Q: What does r2SCAN give for Y2NiGa2 (C2/m)?
A: The mean Bader basin volume (Y) is 16.7 Å³, the mean Bader basin volume (Ni) is 19.5 Å³ and the mean Bader basin volume (Ga) is 24.6 Å³.